Simulation summary

[rev-vdW-DF2] sublimation 1/2 Ga2(C2H6NO)2(Et)4(s) → GaC6H16NO(g) (C2H6NO has SMILES NCC[O-]), molecular solid, P21/c, 2 f.u. per primitive cell, assumed isostructural with the aluminum analogue (remark: this method missed its lab check on differences between like compounds): ZPE correction to the sublimation energy = -3.2 kJ mol⁻¹
[rev-vdW-DF2] solid Fe(C9H10BN6)2 (C9H10BN6 has SMILES c1cnn([BH-](n2cccn2)n2cccn2)c1), P42/ncm molecular crystal with 4 formula units in the primitive unit cell (remark: this method missed its lab check on differences between like compounds): ZPE correction to the sublimation energy = -2.0 kJ mol⁻¹
[rev-vdW-DF2] sublimation Zn4(OCH2tBu)4(Et)4(s) → Zn4(OCH2tBu)4(Et)4(g), P42/n molecular crystal with 2 formula units in the primitive unit cell (remark: this method missed its lab check on differences between like compounds): ZPE correction to the sublimation energy = -1.1 kJ mol⁻¹
[rev-vdW-DF2] solid Ga(C7H14NOS)3 (C7H14NOS has SMILES CC(C)N(C(=O)[S-])C(C)C), molecular solid, P-1, 2 f.u. per primitive cell, assumed isostructural with the indium analogue (remark: this method missed its lab check on differences between like compounds): ZPE correction to the sublimation energy = -3.9 kJ mol⁻¹
[rev-vdW-DF2] solid Cr(C8H10O2)(CO)3 (C8H10O2 has SMILES COc1cccc(OC)c1), molecular crystal, space group Pnma, 8 formula units per primitive cell (remark: this method missed its lab check on differences between like compounds; the volume may be wrong, to judge by measurements): ZPE correction to the sublimation energy = -4.4 kJ mol⁻¹
[rev-vdW-DF2] solid Hf(C6H10NO)2(NEt2)2 (C6H10NO has SMILES CN=C(C)C=C(C)[O-]), molecular solid, C2/c, 2 f.u. per primitive cell, assumed isostructural with the zirconium analogue (remark: this method missed its lab check on differences between like compounds): ZPE correction to the sublimation energy = -3.2 kJ mol⁻¹
[rev-vdW-DF2] solid C7H16BN (SMILES [BH3-][N+]12CCC(CC1)CC2), crystallizing as discrete molecules in P213, with Z = 4 for the primitive cell (remark: this method missed its lab check on differences between like compounds): ZPE correction to the sublimation energy = -3.3 kJ mol⁻¹